(110)-oriented tetragonal RbCuC2 surface in P4/mmm, film thickness 6.3 Å by r2SCAN -> surface energy 0.2 J/m2
rhombohedral MgNi4O8 in R-3m, substitutional Cl on the O site (3-fold site), sublattice concentration 1/16 by r2SCAN (remark: not the ground state) -> lattice constant a 5.717 Å, lattice constant c 14.56 Å, mean distance from the doped site to its 3 nearest neighbours 2.305 Å, change in volume per atom 2.177 %
FePd5, (010) film, about 11 Å thick by PBEsol -> net magnetic moment 0.8 μB/atom
cubic ZrAg2In in Fm-3m by HSE06 -> calculated band gap 0.0 eV
tetragonal MgSc2RuC in P4/mmm, neutral Sc monovacancy, supercell size: 30 atoms by HISS -> density of states within about 0.4 eV of the Fermi level 0.294 states/eV per atom
cubic WPdNi4 in F-43m, neutral Ni-on-Pd antisite, 24-atom simulation cell, with respect to the elemental phases by rVV10 -> formation energy 0.4 eV
Cr2Rh3Zn in P4/mmm, (101) surface, 8.5 Å film by HSE06 -> density of states within about 0.2 eV of the Fermi level 0.400 states/eV per atom, spin polarisation near the Fermi level 37.52 %, largest spin moment on one atom 3.712 μB
tetragonal Y2Au2Pb in P4_2/mnm by r2SCAN -> lattice constant a 8.019 Å, lattice constant c 7.437 Å, density 10.82 g/cm³, mean distance to the nearest neighbour 2.968 Å, shortest distance between two atoms 2.848 Å
tetragonal Fe3Co4Pt in I4/mmm, neutral Fe-on-Co antisite, supercell size: 32 atoms by HSE06 -> density of states within about 0.4 eV of the Fermi level 0.346 states/eV per atom, spin polarisation near the Fermi level -36.89 %, net spin moment of the cell 69.94 μB, largest spin moment on one atom 3.419 μB
(110)-oriented tetragonal Y3Ru2Zn surface in P4/mmm, film thickness 4.8 Å by r2SCAN -> work function 3.2 eV
hexagonal dinickel germanide in P6_3/mmc by PBEsol -> density of states within about 0.4 eV of the Fermi level 0.567 states/eV per atom
orthorhombic TiMoNi2Al4 in Pmm2 by r2SCAN+rVV10 -> density of states within about 0.4 eV of the Fermi level 0.623 states/eV per atom
rhombohedral Ba3CaPd in R-3m, substitutional Ti on the Ca site, sublattice concentration 1/7 by PBEsol -> density of states within about 0.4 eV of the Fermi level 0.994 states/eV per atom, spin polarisation near the Fermi level 10.11 %, net spin moment of the cell 3.162 μB, largest spin moment on one atom 2.725 μB
Mg2PdAl in P63/mmc by PBEsol -> density of states within about 0.2 eV of the Fermi level 0.322 states/eV per atom
Ba2LaNbO6 in C2/m, P substituting for O (5-fold site), 1 in 24 by r2SCAN -> net spin moment of the cell 1 μB, largest spin moment on one atom 0.497 μB
TiPd5Cu2 in I4/mmm, (100) surface, 7.9 Å film by EAM (force field) -> surface energy 1.6 J/m2